monoclinic HfO2 [P21/c], In on Hf's site next to interstitial H, charge +1, spin 1/2, about C1 symmetry by PBEsol on HSE06 geometries → integrated spin density summed over all H sites 0.00 electrons, integrated spin density summed over all Hf sites -0.03 electrons, integrated spin density summed over all In sites 0.00 electrons, integrated spin density summed over all O sites 1.02 electrons